Simulation summary

Task: estimate the SevenNet-0 (machine-learned potential) result for As3BN4 [P-43m] (remark: without LO-TO splitting).
Answer: maximum zone-center phonon frequency (no LO-TO splitting) 861 1/cm

Task: estimate the DFT-PBEsol result for LaFe2C2 [I4/mmm] (+3% biaxial strain in the (001) plane) (remark: without LO-TO splitting).
Answer: maximum zone-center phonon frequency (no LO-TO splitting) 596 1/cm

Task: estimate the DFT-r2SCAN result for SeO2 [Fdd2] (remark: without LO-TO splitting).
Answer: maximum zone-center phonon frequency (no LO-TO splitting) 852 1/cm

Q: What does SevenNet-0+D3(BJ) (machine-learned potential) give for Cd4HgS3Te2 [R3m] (remark: without LO-TO splitting)?
A: The maximum zone-center phonon frequency (no LO-TO splitting) is 276 1/cm.